1. low-density a-InGaZnO₄ (ρ = 4.75 g/cm³), In atom (bonded to 5 O at 2.09 to 2.29 Å), quenched, defect-free, sample ID 8: r²SCAN with semicore states (remark: such values missed their lab check, which had only other elements; a learned potential made the glass) quadrupole coupling C_Q of ¹¹⁵In 313 MHz
2. low-cristobalite SiO₂(101) with 4.9 single silanol groups per square nanometre, reaction O-WF5* + ZnEt2 → O-WEtF4* + ZnEtF (ligand swap with a co-reactant; following O-H* + WF6 → O-WF5* + HF; the grafted W is bonded to one O of the surface), cell cross-section 1.63 nm² parallel to the surface: HSE06-D3(BJ)//r²SCAN+rVV10 with a ωB97M-V cluster correction (remark: not checked against measurements) adsorption energy before reaction (negative if bound) -0.74 eV, reaction energy (from the separated reactants to the separated products) 0.35 eV, reaction energy (from the separated reactants to the adsorbed products, before desorption) -1.35 eV, desorption energy of the gaseous product 1.70 eV